Simulation summary

At the r2SCAN meta-GGA level, CdZn3S4 (Amm2) (-0.8% biaxial strain in the (001) plane) shows a strain-induced change in total energy of 0.667 meV atom⁻¹ and an average in-plane stress (tensile positive) of -0.644 GPa.